Calculated properties

## hydroxylated anatase TiO2(001), with 4.7 terminal OH per nm², reaction O-Ti(NMe2)3* → O-Ti(NMe2)(NMeCH2)* + HNMe2 (hydrogen transfer between ligands; following O-H* + Ti(NMe2)4 → O-Ti(NMe2)3* + HNMe2; the grafted Ti is bonded to one O of the surface), 1.28 nm² cell
r²SCAN+rVV10 results
remark: the starting surface has a lower form
Ti-C internuclear distance across the new bond in the optimized product structure: 2.05 Å